First-principles data

When a surface O atom (bonded to 3 Al; 2.5 Å below the adsorbate-free surface's top heavy atom) beside intact adsorbed HfCl4 on hydroxylated α-Al2O3(0001), with 5.1 terminal OH and 5.1 bridging OH per nm² (coverage 0.73 per nm²) is calculated with r²SCAN+rVV10 (remark: a bond of the surface opens), the shortest bond length O-Al is 1.72 Å and the longest bond length O-Al is 1.84 Å.